| crystal | case | theory | remark | result |
|---|---|---|---|---|
| a free-standing (010) film of 6 cation layers cut from monoclinic (P21/c) ZrO2 | bare | one-shot HSE06 on r2SCAN+rVV10 orbitals and geometries | not checked against measurements | surface energy (mean of both faces) 1.29 J/m²; energy relative to the bulk monoclinic (P21/c) phase 361.1 meV per cation |
| substrate-free Hf0.5Zr0.5O2 film 5 cation layers thick, cut parallel to the (001) plane of the tetragonal P42/nmc crystal | indices based on a 3.6 × 3.6 × 5.2 Å unit cell, layered Hf/Zr ordering, bare surfaces | PBEsol on r2SCAN+rVV10 geometries | not checked against measurements | surface energy (mean of both faces) 1.39 J/m²; energy relative to the bulk monoclinic (P21/c) phase 550.4 meV per cation; energy of the crystal that it was cut from relative to the bulk monoclinic (P21/c) phase 106.7 meV per cation; magnitude of the difference between its faces' vacuum levels 0.01 eV |
| unsupported (100) nanosheet comprising 6 cationic layers of m-HfO2 (P21/c) | substitutional NH on O sites, 1 per side per 27 Å² cell | r2SCAN on r2SCAN+rVV10 geometries | not checked against measurements | surface energy (mean of both faces, relative to the crystal and free NH3 and H2O at 0 K) 2.64 J/m²; energy relative to the bulk monoclinic (P21/c) phase and free NH3 and H2O at 0 K 747.7 meV per cation; energy change from the bare film (per O replaced by NH, taking up NH3 and giving off H2O, negative if favorable) 1.150 eV |